First-principles data

crystal, space group, case, functional, volume [Å³ per atom]
TiPt3SSe7, No. 6, +0.8% [010] uniaxial strain, r2SCAN+D3(BJ), 21